First-principles data

compound; system; functional; remark; ΔQ (+2/+1) [amu^½ Å]
O vacancy near the interface of an amorphous Al2O3 layer on a WSe2 monolayer; 2.5 Å from interface 2 in a-Al2O3, coordinated by 3 Al; HSE06+D3(BJ); "one site in one model; a metastable level; not converged with the cell's size; a lower structure may be missing; this method missed its lab check; includes rebonding"; 11.7